* zircon-type HfSiO4, phosphorus-titanium pair (P_Si–Ti_Hf), charge -1, spin 1, about Cs symmetry, nucleus: Si with 4 O at 1.60 to 1.63 Å, 3.51 Å from the atom with the most spin: r2SCAN on HSE06 geometries N↑ − N↓ in the atom's Voronoi cell 0.006 electrons